Calculated properties

We ran HSE on SnY4SbS2 (space group P2/m) ((010) in-plane biaxial strain of -1.6%) and found that its volume is 25 Å³ per atom.
When CrCl2 (space group Cmc21) is calculated with HSE06+D3 (remark: not the ground state), the density is 2.871 g/cm³, the mean distance to the nearest neighbour is 2.387 Å, the lattice constant a is 3.465 Å, the lattice constant b is 7.069 Å, the lattice constant c is 11.61 Å and the mean distance from the Cl site to its 2 nearest neighbours is 2.387 Å. In experiments on CrCl2 (Pnnm), the density is 2.88 g/cm³ (298 K).
When monoclinic Ag2CO3 (uniaxial strain ε = -0.75% along [100]) is calculated with LAK (remark: doubtful), the hole mass (harmonic mean over directions) is 1.277 m_e.
When La2SeO5 (space group Aem2) is calculated with r2SCAN+D3(BJ) (remark: doubtful), the electron effective mass is 2.90 electron masses.
When MnFe8Pd2Ni (space group Pmm2) (+2.4% uniaxial strain along [001]) is calculated with GGA-PBEsol (remark: doubtful), the volume is 12 Å³ per atom.
When Rb2Sc2Bi2S (space group I4/mmm) is calculated with optPBE-vdW, the volume is 34 Å³ per atom.
When Ti2NbVSi4 (space group Pmmm) (-3% biaxial strain in the (010) plane) is calculated with r²SCAN, the longest distance from Si to its first shell of neighbours is 2.928 Å and the strain normal to the (010) plane is 2.728 %.
We ran r²SCAN on V5Ta4 (space group I4/mmm) and found that its elastic constant C33 is 273.2 GPa, its elastic constant C44 is 30.93 GPa, its Poisson's ratio (Hill average) is 0.401, its longitudinal speed of sound in a polycrystal is 4.620 km/s, its transverse speed of sound in a polycrystal is 1.880 km/s and its elastic Debye temperature is 254.4 K.
We ran r²SCAN on InTi2N (space group P63/mmc) ((0001) in-plane biaxial strain of +3%) and found that its lattice constant a is 3.165 Å, its lattice constant c is 13.71 Å, its density is 6.269 g/cm³, its mean distance to the nearest neighbour is 2.332 Å, its shortest distance from Ti to its first shell of neighbours is 2.112 Å and its longest distance from Ti to its first shell of neighbours is 2.112 Å. Experiment gives unstrained InTi2N (P63/mmc) a density of 6.54 g/cm³ (theoretical density from lattice parameters). Experiment gives unstrained InTi2N (hexagonal, P63/mmc) a = 3.07, c = 13.97 Å.
When C6H7N3OS (space group P21/c) (at 1 GPa) is calculated with HSE06+D3, the lattice constant a is 11.05 Å, the lattice constant b is 5.379 Å, the lattice constant c is 11.99 Å, the density is 1.593 g/cm³, the mean distance to the nearest neighbour is 1.144 Å and the shortest distance from O to its first shell of neighbours is 1.251 Å.
We ran DFT-LDA on Ga2AlPAs2 (space group P3m1) (remark: doubtful: it includes the strain energy of another functional's geometry) and found that its formation energy is -0.4 eV per atom.
We ran DFT-LDA on GeC (space group P63/mmc) (-3.6% strain along the [0001] axis, no transverse cell relaxation) (remark: without LO-TO splitting) and found that its highest zone-center phonon is 895 cm⁻¹.
When KAlSTe (space group I212121) is calculated with PET-OMat-S (machine-learned potential), the bulk modulus is 24 GPa.
When TeAsI (space group P21/m) (-1.2% biaxial strain in the (100) plane) is calculated with HLE16, the electron effective mass is 0.47 electron masses.
When HfFe2 (space group Fd-3m) (spins parallel) is calculated with TM, the volume is 14 Å³ per atom.
We ran PET-MAD-S 1.6 (machine-learned potential) on TaTi2C (space group P63/mmc) (external pressure of 5 GPa) and found that its volume is 14 Å³ per atom.